orthorhombic GaLa3Se6 [Cmc2_1] / r2SCAN / shear modulus: 21 GPa / tensile modulus: 55 GPa
hexagonal Bi2Sc6Tc [P-62m] / r2SCAN / shear modulus: 45 GPa / tensile modulus: 111 GPa